Computed values

We ran PBEsol on the (001) surface plane of Ti-Nb-Zn compound Ti₅NbZn₆ (Immm) (5.9 Å thick) and found that its mean distance to the nearest neighbour is 2.704 Å, its distance between the film's outermost nuclei is 3.924 Å and its shortest distance between two atoms is 2.699 Å.